tetragonal CuFeBi (P4/nmm) by rVV10 → incompressibility 69 GPa
TiMoP2 (P63/mmc) by PET-OMat-S (machine-learned potential) → incompressibility 166 GPa
beta-cristobalite-type GeO₂ (I4̄2d) by Hartree-Fock → incompressibility 31 GPa [measured: GeO2 (argutite, P42/mnm): bulk modulus = 258 GPa (isothermal)]
tetragonal ZrCoNi₆ (P4/mmm) by r2SCAN → incompressibility 195 GPa
rhombohedral Sc₂SeTe₂ (R3̄m) by r2SCAN+rVV10 → incompressibility 33 GPa
Ba2Pd2SeS3 (C2) by MACE-MPA-0+D3(BJ) (machine-learned potential) → incompressibility 46 GPa
orthorhombic Ti₃In₅ (Cmmm) by MACE-MPA-0 (machine-learned potential) → incompressibility 79 GPa
CoNi5 (P-62m) by r2SCAN → incompressibility 224 GPa